DFT results

Crystal	System	Method	Remark	⁷¹Ga C_Q [MHz]
a-InGaZnO4 cooled at a rate of 3 × 10¹² K/s	Ga atom (bonded to 4 O; 2.80 Å from the defect) at an O vacancy (charge 0; the missing O was bonded to 3 Ga; nearest metals Ga at 1.7 Å, Ga at 1.9 Å, Ga at 2.4 Å, Ga at 2.8 Å and Zn at 3.3 Å)	HSE06 on r2SCAN geometries	such values missed their lab check; a learned potential made the glass	15.6